Computed values

the gas-phase oxidative addition RhH(CO)3 + PH3 → RhH2(PH2)(CO)3 by ωB97X-D3(BJ) => product P-H distance for the bond that was broken 2.60 angstrom, product Mayer bond order for the broken phosphorus–hydrogen bond 0.06, product Rh-P bond length (bond formed by the reaction) 2.40 angstrom, MBO of the newly formed Rh–P bond in the product 0.89, product Rh-H bond length (bond formed by the reaction) 1.57 angstrom, MBO of the newly formed Rh–H bond in the product 0.82